First-principles data

When anatase-type ZrO₂ (-1% biaxial strain in the (110) plane) is calculated with GGA-PBEsol, the strain-induced change in total energy is 1.647 meV/atom and the average in-plane normal stress (+ tensile, − compressive) is -1.697 GPa.

When a 2D sheet of CdO (-1.2% biaxial strain in its plane) is calculated with LDA (remark: doubtful), the strain-induced change in total energy is 5.014 meV/atom and the average in-plane stress (tensile positive) is -1.197 N/m.

When KMo₂AgC₂ (space group P6̄m2) (-1.5% uniaxial strain along [0001]) is calculated with SevenNet-l3i5 (machine-learned potential), the strain-induced change in total energy is 1.722 meV/atom and the uniaxial stress σ (positive in tension) is -2.272 GPa.

When Ta₄OsFe₂Ir (space group R3̄m) (-2.4% uniaxial strain along [0001]) is calculated with PET-OMat-S (machine-learned potential), the strain-induced change in total energy is 6.742 meV/atom and the uniaxial stress σ (positive in tension) is -5.916 GPa.

When Cd₃AlGaSnO₈ (space group Cm) (+1% biaxial strain in the (010) plane) is calculated with PET-OMAD-S+D3(BJ) (machine-learned potential), the strain-induced change in total energy is 1.795 meV/atom and the average in-plane normal stress (+ tensile, − compressive) is 2.362 GPa.

When In₄Ga₂P₃Sb₃ (space group Cm) (+0.8% biaxial strain in the (001) plane) is calculated with GGA-PBEsol, the strain-induced change in total energy is 0.948 meV/atom and the average in-plane normal stress (+ tensile, − compressive) is 0.717 GPa.

When anatase TiO₂ (space group I4₁/amd) (+4.5% shear strain between [110] and [001]) is calculated with GGA-PBEsol, the strain-induced change in total energy is 3.340 meV/atom and the τ_shear is 2.103 GPa.

We ran PET-OMat-S (machine-learned potential) on Ta5NbN6 (space group Cm) (-1% uniaxial strain along [010]) and found that its strain-induced change in total energy is 2.104 meV/atom and its uniaxial stress σ (positive in tension) is -5.764 GPa.

We ran PET-OMat-S (machine-learned potential) on ordered PbSi₀.₅Ge₁.₅ (space group P3m1) (+2% biaxial strain in the (0001) plane) and found that its strain-induced change in total energy is 6.487 meV/atom and its average in-plane normal stress (+ tensile, − compressive) is 1.713 GPa.

We ran PET-OMat-S (machine-learned potential) on cubic Co₃O₄ (+0.8% biaxial strain in the (111) plane) and found that its strain-induced change in total energy is 1.355 meV/atom and its average in-plane normal stress (+ tensile, − compressive) is 2.782 GPa.

When cubic BaTiO₃ (-0.8% uniaxial strain along [110]) is calculated with SevenNet-l3i5 (machine-learned potential), the strain-induced change in total energy is 0.671 meV/atom and the uniaxial stress σ (positive in tension) is -2.057 GPa.

We ran GGA-PBE on a sheet of WTe2 (-0.5% biaxial strain in its plane) and found that its strain-induced change in total energy is 0.541 meV/atom and its average in-plane stress (tensile positive) is -0.456 N/m.

When GeBi₄Te₇ (space group P3̄m1) (+1% biaxial strain in the (0001) plane, other dimensions held) is calculated with GFN1-xTB (tight binding), the strain-induced change in total energy is 2.062 meV/atom and the average in-plane normal stress (+ tensile, − compressive) is 1.102 GPa.

We ran GGA-PBE on CuPt-ordered In₀.₅Ga₀.₅As (space group R3m) (+2.4% biaxial strain in the (0001) plane, other dimensions held) and found that its strain-induced change in total energy is 11.30 meV/atom and its average in-plane normal stress (+ tensile, − compressive) is 2.749 GPa.

When ordered Ge₀.₉Si₀.₁ (space group R3m) (+0.75% shear strain between [1-100] and [0001]) is calculated with Tersoff (force field), the strain-induced change in total energy is 0.188 meV/atom and the τ_shear is 0.376 GPa.

When Ba₂TiSnO₆ (space group P4/mmm) (+1% biaxial strain in the (001) plane) is calculated with BLYP, the strain-induced change in total energy is 2.216 meV/atom and the average in-plane normal stress (+ tensile, − compressive) is 2.388 GPa.

When Mn2CoGaN (space group P4/mmm) (+6.75% shear strain between [100] and [001]) is calculated with PET-OMat-S (machine-learned potential), the strain-induced change in total energy is 10.89 meV/atom and the τ_shear is 4.713 GPa.

We ran PET-OMAD-S (machine-learned potential) on ordered PtGe₀.₂₅Si₀.₇₅ (space group Pm) (+1% biaxial strain in the (001) plane, other dimensions held) and found that its strain-induced change in total energy is 3.659 meV/atom and its average in-plane normal stress (+ tensile, − compressive) is 3.755 GPa.

When BaCaHfZrO₆ (space group I4̄) (+1% biaxial strain in the (100) plane, other dimensions held) is calculated with MACE-MPA-0 (machine-learned potential), the strain-induced change in total energy is 3.336 meV/atom and the average in-plane normal stress (+ tensile, − compressive) is 3.666 GPa.

When In₅AlP₆ (space group Pm) (-0.5% biaxial strain in the (001) plane) is calculated with GGA-PBE, the strain-induced change in total energy is 0.561 meV/atom and the average in-plane normal stress (+ tensile, − compressive) is -0.692 GPa.

When Mg₆Zn₂CN (space group P4/mmm) (-1.6% biaxial strain in the (100) plane) is calculated with PET-OMat-S (machine-learned potential), the strain-induced change in total energy is 3.803 meV/atom and the average in-plane normal stress (+ tensile, − compressive) is -2.395 GPa.

When stishovite (SiO₂) (space group P4₂/mnm) (-1.5% uniaxial strain along [100]) is calculated with BKS (force field), the strain-induced change in total energy is 2.803 meV/atom and the uniaxial stress σ (positive in tension) is -7.865 GPa.

We ran GGA-PBE on beta-Ag₂Te (+1.6% biaxial strain in the (010) plane) and found that its strain-induced change in total energy is 3.244 meV/atom and its average in-plane normal stress (+ tensile, − compressive) is 1.369 GPa.

We ran PET-OMat-S (machine-learned potential) on a 2D sheet of TiSnS₄ (+1% biaxial strain in its plane) and found that its strain-induced change in total energy is 1.842 meV/atom and its average in-plane stress (tensile positive) is 0.776 N/m.

When cubic BaZrO₃ (+2% biaxial strain in the (111) plane) is calculated with MACE-MPA-0 (machine-learned potential), the strain-induced change in total energy is 10.18 meV/atom and the average in-plane normal stress (+ tensile, − compressive) is 5.184 GPa.

We ran SevenNet-l3i5+D3(BJ) (machine-learned potential) on Ga₂AlN₃ (space group P3m1) (+0.75% biaxial strain in the (0001) plane) and found that its strain-induced change in total energy is 1.643 meV/atom and its average in-plane normal stress (+ tensile, − compressive) is 3.091 GPa.

When antiperovskite Y₃InC (+2.4% biaxial strain in the (110) plane, other dimensions held) is calculated with r²SCAN, the strain-induced change in total energy is 16.99 meV/atom and the average in-plane normal stress (+ tensile, − compressive) is 4.597 GPa.

We ran MACE-MPA-0 (machine-learned potential) on IrRhPd₂ (space group C2/m) (-3% uniaxial strain along [001]) and found that its strain-induced change in total energy is 13.24 meV/atom and its uniaxial stress σ (positive in tension) is -9.638 GPa.

We ran PET-MAD-S 1.6 (machine-learned potential) on ordered Sn₀.₂₅Si₀.₇₅O₂ (space group C2/m) (-3% uniaxial strain along [010]) and found that its strain-induced change in total energy is 13.67 meV/atom and its uniaxial stress σ (positive in tension) is -17.15 GPa.

We ran PET-OMat-S (machine-learned potential) on VNbCN (space group P3m1) (+3% biaxial strain in the (11-20) plane, other dimensions held) and found that its strain-induced change in total energy is 35.85 meV/atom and its average in-plane normal stress (+ tensile, − compressive) is 17.86 GPa.

We ran GFN1-xTB (tight binding) on ordered Sn₀.₂₅Si₀.₇₅C (space group P3m1) (+3% biaxial strain in the (0001) plane, other dimensions held) and found that its strain-induced change in total energy is 32.00 meV/atom and its average in-plane normal stress (+ tensile, − compressive) is 13.55 GPa.

We ran r²SCAN on epsilon-Bi₂O₃ (+1% biaxial strain in the (100) plane) and found that its strain-induced change in total energy is 0.937 meV/atom and its average in-plane normal stress (+ tensile, − compressive) is 0.933 GPa.